Calculated properties

melt-quenched amorphous InGaZnO$_4$ (quench rate 3 K/ps), O atom (bonded to 2 In and 1 Ga; to 2 In, 1 Ga and 1 Zn without the defect; 2.75 Å from the defect) at interstitial H (charge -1; as H on metal; nearest metals Zn at 1.6 Å, Zn at 1.8 Å, Ga at 2.8 Å, Ga at 3.0 Å and In at 3.1 Å)
functional: r²SCAN
remark: not checked against measurements; a learned potential made the glass; usually not the lowest form at this charge; without the cell's charged background, about 0.2 eV higher per unit of positive charge; with the core hole its sign may differ
O 1s binding energy shift in the initial-state approximation, relative to the O mean in the pristine film: -0.14 eV
initial-state O 1s core-level binding energy shift relative to the same atom in the defect-free structure: -0.06 eV